First-principles data

[PBE+D3] (10-11) ilmenite-type ZnSnO3 surface, 8.9 Å slab: surface energy = 1.96 J/m²
[GGA-PBEsol] Ta4N4SeS3 [I4mm]: transverse elastic wave velocity in the polycrystal = 2.611 km s⁻¹, elastic-constant Debye temperature TD = 373.5 K
[DFT-LDA] MnSe [Fm-3m], (001) surface, 12.8 Å film: net magnetic moment μ = 1.99 μ_B/atom
[PET-OMAD-S (machine-learned potential)] monoclinic ordered Sn0.25Si0.25Ge0.5 [Cm]: elastic-constant Debye temperature TD = 287.7 K
[GGA-PBE] monoclinic YGaAlN3 [Cm], substitutional Sn on the Al site (Sn_Al), 1 out of 6: calculated largest spacing between adjacent energy levels near the Fermi level = 2.336 eV, calculated E_gap (HOMO-LUMO) = 0.000 eV
[HSE06@PBE] monoclinic ordered Sn0.5Ge0.5Se [P2_1/m], two-dimensional crystal, N = 2 layers: ionization energy = 4.93 eV
[GLLB-SC] zinc-blende InP [F-43m]: calculated minimum vertical band gap = 1.500 eV; vs experimental value: band gap 1.35 eV (cubic (-43m))
[GGA-PBE] (0 1 0) orthorhombic RuNbO4 surface [Cmmm], 9.9 Å slab: WF = 4.88 eV
[PET-OMAD-S (machine-learned potential)] cubic Laves phase ZrV2, neutral Zr antisite on the vanadium site (Zr_V), supercell of 24 atoms, under zirconium-rich conditions: formation energy E_f = 0.54 eV
[optB88-vdW] β-MoGe2 [I4/mmm], substitutional W on the Mo site (W_Mo), +1% biaxial strain in the (001) plane, 1/9 doping: electronic density of states near the Fermi level (within about 0.4 eV) = 0.248 states/eV per atom
[GGA-PBE] trigonal Ba2SrTi3O9 [P3m1], substitutional Fe on the Ti site (Fe_Ti) (site 3 of 3), 1 out of 6: ΔE_sub = 6.56 eV
[HSE] (0 1 0) orthorhombic ordered In0.4Ga0.4Al0.2P surface [Imm2], 7.9 Å slab: E_vac − E_CBM = 3.91 eV
[PBE+D3(BJ)] monoclinic CdSn5O6 [Pm], two-dimensional crystal, 1L: cleaving energy = 0.58 J/m²
[r²SCAN] trigonal ZrTe2 [P-3m1], substitutional Ta on the Zr site (Ta_Zr), +1.5% equibiaxial strain parallel to (0001), Ta doping level 11.1%: electronic density of states near the Fermi level (within about 0.4 eV) = 0.302 states/eV per atom
[RPBE] monoclinic ordered RuGe0.5Si0.5 [P2_1] (remark: doubtful: it includes the strain energy of another functional's geometry): formation energy = -0.40 eV atom⁻¹
[HSE06@PBE] (11-20) trigonal ordered Mg0.5Zn0.5O surface [P3m1], 4.9 Å slab: ionization energy = 7.14 eV